FO3V2 in C2 was studied in HSE06 hybrid DFT, where its theoretical band gap equals 2.06 eV.
Within HSE06 hybrid DFT, InMg2O6V in R3 is found to have a theoretical band gap of 3.29 eV.